First-principles data

compound & symmetry & system & method & calculated band gap [eV] \\
\hline
BiIn$_{2}$Te & P4/mmm, No. 123 & on the lattice of In2BiSe & HISS & 0.00 \\
Pd7Pb & Fm-3m & - & LDA & 0.00 \\